HSE06 ΔSCF on r²SCAN geometries run on In-Ga-O in the amorphous phase (In:Ga at. ratio 3:1), metal atom (of those within 4 Å) whose 1s level changes most at interstitial H (charge +1) (remark: not checked against measurements; a learned potential made the glass; some sites aren't minima in HSE06; some sites include a lasting rearrangement of the glass) finished: 1σ spread of the Ga 2p core-level binding-energy shift over 8 sites where that atom is Ga = 0.24 eV
harmonic transition-state theory on RPBE//rev-vdW-DF2 run on reaction Al(CH3)2Cl* → Al(CH3)Cl* + CH3* on Al/Sc-terminated Al3Sc(111) precovered with 8.6 CH3 per nm², cell cross-section 1.16 nm^2 (remark: may be too fast, as any rise to the separated fragments isn't counted) finished: log10 γ (reaction probability per gas-phase collision with the surface, no blocking by the layer, 300 °C) = -34.0
rev-vdW-DF2 run on bare β-Ga2O3(010), ordered monolayer of the phosphonic acid C12H27O3P (R-PO(OH)2 → RPO3H* + H*, R = dodecyl, H* on a surface anion), 1.46 molecules per nm², 1 per cell (remark: protons moved, so the layer isn't quite the equation's product) finished: tail gauche bond count = 1 per cell, mean count of surface attachment bonds = 2 per molecule, bond length ⟨r(O_mol–Ga_surf)⟩ = 1.84 Å
PBEsol on r²SCAN geometries run on Ru-site Hf in amorphous Ru50Ti50, averaged over sites (remark: the same calculation in r2SCAN missed its lab check; a learned potential made the glass; some hops end in hardly any well; only 2 sites gave a value; sites were chosen for an easy hop of the host's atom) finished: Ea(vacancy hop) − Ea(Ru self-hop), from barrier difference minus vacancy binding = -0.20 eV
DFT-r2SCAN run on GaAs in F-43m, Te on As's site at the As core of the perfect 60° dislocation, Burgers vector 1/2⟨110⟩, line along ⟨110⟩, glide plane (111), core structure: glide set, with a 5/7 ring and a single period, one defect per 16.0 Å of line finished: nearest-neighbor distance of Te at the dislocation core, charge state +1 = 2.61 Å, q_Löwdin(Te) at the dislocation core, defect charge q = +1 = 0.30 e, core-centre distance of the minimum-energy site, charge +1 = 0.7 Å, percentage excess in Voronoi volume, in the pristine core, at its preferred site in charge state +1 = 8.7 %
ωB97M-V//ωB97X-D3(BJ) run on gas-phase dissociative ionization e⁻ + RhCp(vtms)(CO) → RhCp(vtms)⁺ + CO + 2 e⁻, vtms: vinyltrimethylsilane (remark: not checked against measurements) finished: thermodynamic threshold energy at 0 K = 7.83 eV
r²SCAN on HSE06 geometries run on bixbyite In2O3 in Ia-3, gallium-gallium pair (Ga(In)–Ga(In)), charge +1, spin 1/2, on the In site with 6 O at a mean 2.18 Å and the In site with 6 O at a mean 2.19 Å, about C1 symmetry, nucleus: Ga with 6 O at 1.97 to 2.09 Å, part of the defect, 2.08 Å from the atom with the most spin finished: CQ(⁶⁹Ga) = 12.9 MHz, spin density integrated over the atom's Voronoi cell = -0.008 electrons
r²SCAN+rVV10 on rev-vdW-DF2 geometries run on bare anatase TiO2(101) slab, ordered monolayer of the carboxylic acid C12H24O3 (R-COOH → RCOO* + H*, R = 11-hydroxyundecyl, H* on a surface anion) (remark: this kind of calculation missed its lab check) finished: most stable coverage by energy per molecule (among 2.58, 3.45 and 5.17) = 2.58 molecules/nm²
binary-encounter-Bethe (BEB) theory on G0W0 levels//ωB97X-D3(BJ) run on gaseous Ir(hfac)(CO)2, name: dicarbonyl(hexafluoroacetylacetonato)iridium (remark: not checked against measurements) finished: total electron-impact ionization cross section Q_ion(70 eV) = 28.6 Å², total electron-impact ionization cross section Q_ion(100 eV) = 29.7 Å², total electron-impact ionization cross section Q_ion(200 eV) = 26.0 Å², total electron-impact ionization cross section Q_ion(500 eV) = 16.6 Å², total electron-impact ionization cross section Q_ion(1000 eV) = 10.4 Å²
DFT-r2SCAN run on N on O's site in amorphous Ga-Zn oxide (Ga:Zn = 1:1), mean over sites (remark: a learned potential made the glass; not checked against measurements, and a related check on crystals missed; a single hole may be bound too weakly) finished: charge-state transition level (1+/0) under the CBM = 1.48 eV, charge-state transition level (0/1-) under the CBM = 0.84 eV, charge-state transition level (1+/0) referenced to the VBM = 0.23 eV, charge-state transition level (0/1-) referenced to the VBM = 0.87 eV
PBEsol + non-self-consistent spin-orbit coupling on rescaled r²SCAN geometries run on AuAl2 in Fm-3m, freestanding 2.9-nm-thick (100)-oriented thin film, 19 atomic planes, top and bottom surfaces terminated by aluminum finished: g(EF), electronic density of states per atom at the Fermi level = 0.359 states/(eV atom)
collision-limit rate theory on PBE0-D3(BJ)//ωB97X-D3(BJ) run on ligand redistribution WOF4(g) + AlI3(g) → WOF3I(g) + AlFI2(g) (remark: not checked against measurements; no saddle was found, and the real rate may be far lower) finished: log10 of an upper bound on the high-pressure-limit rate coefficient in cm³ molecule⁻¹ s⁻¹ at 100 °C = -10.0, log10 of an upper bound on the high-pressure-limit rate coefficient in cm³ molecule⁻¹ s⁻¹ at 200 °C = -9.8, log10 of an upper bound on the high-pressure-limit rate coefficient in cm³ molecule⁻¹ s⁻¹ at 300 °C = -9.8, log10 of an upper bound on the high-pressure-limit rate coefficient in cm³ molecule⁻¹ s⁻¹ at 400 °C = -9.7